DFT results

IrAg2Ni in I4/mmm, tetragonal / PET-OMat-S (machine-learned potential) / frequency of the lowest Γ-point optical mode (negative values denote imaginary frequencies) 85.47 1/cm
FeCo8 in I4/mmm, tetragonal / EAM (force field) / frequency of the lowest Γ-point optical mode (negative values denote imaginary frequencies) 160.7 1/cm
Cd4HgS4Te in Imm2 / PET-OMAD-S (machine-learned potential) / frequency of the lowest Γ-point optical mode (negative values denote imaginary frequencies) 26.38 1/cm
Zn6NPBi2 in Fm-3m / PET-OMat-S (machine-learned potential) / frequency of the lowest Γ-point optical mode (negative values denote imaginary frequencies) -108.5 1/cm
RbTe in Pbam, orthorhombic / PBEsol / frequency of the lowest Γ-point optical mode (negative values denote imaginary frequencies) 18.15 1/cm
YTi2Ir2 in I4/mmm, tetragonal / PET-OMat-S (machine-learned potential) / frequency of the lowest Γ-point optical mode (negative values denote imaginary frequencies) 60.71 1/cm
CoCu8 in I4/mmm, tetragonal / SevenNet-0 (machine-learned potential) / frequency of the lowest Γ-point optical mode (negative values denote imaginary frequencies) 123.5 1/cm
C6H14O5 in C2, monoclinic / HSE06+D3(BJ) / frequency of the lowest Γ-point optical mode (negative values denote imaginary frequencies) 80.43 1/cm